Computed values

trigonal Tl32BiO3(PO4)(P2O7)7 (No. 156) was studied in r2SCAN, where its crystallographic density D_x equals 7.61 g/cm³, its formation energy ΔE_cp relative to the most competing phases equals 53 meV per atom and its cohesive energy equals 4.40 eV atom⁻¹.
Sc3Hf4N8 (R-3m) (no spin) was studied in r²SCAN+rVV10, where its crystallographic density D_x equals 9.08 g/cm³, its cohesive energy equals 7.21 eV atom⁻¹ and its electronic DOS g(E_F) equals 0.13 per eV per atom.